Computed values

r²SCAN+rVV10 run on orthorhombic Cu2BaO4 (space group Fmmm, orthorhombic) finished: formation enthalpy = -1.5 eV/atom
r2SCAN run on monoclinic Sn2OIF (space group P21/m, monoclinic) finished: formation enthalpy = -1.4 eV/atom
PBE0 run on Zr(TeO3)2 (space group Pa-3) finished: formation enthalpy = -1.9 eV/atom
r²SCAN+rVV10 run on tetragonal ordered Mg0.5Cd0.375Zn0.125Te (space group P-4, tetragonal) finished: formation enthalpy = -0.8 eV/atom
r2SCAN run on tetragonal InCoSc2 (space group P4/mmm, tetragonal) finished: formation enthalpy = -0.5 eV/atom
r²SCAN+rVV10 run on Sr5Sb2O2 (space group Ima2) finished: formation enthalpy = -2.0 eV/atom
r2SCAN run on monoclinic SnTiF6 (space group Cc, monoclinic) finished: formation enthalpy = -3.2 eV/atom
r2SCAN run on A-type La2O3 finished: formation enthalpy = -3.7 eV/atom [observed: formation enthalpy -3.719 eV/atom (A-type)]
r2SCAN run on TiAg7Cd3Al3B4 (space group P3m1) finished: formation enthalpy = -0.2 eV/atom
r²SCAN+U run on triclinic Ti4O7 (space group P1, triclinic) finished: formation enthalpy = -3.2 eV/atom [observed: Ti4O7 (P-1): formation enthalpy -3404.5 kJ/mol (single crystal, 298.15 K, 3rd law equilibria)]
r2SCAN run on GaAlI4 (space group C2/c) finished: formation enthalpy = -0.6 eV/atom
r2SCAN run on hexagonal Tc3OsN2 (space group P-6m2, hexagonal) finished: formation enthalpy = 0.0 eV/atom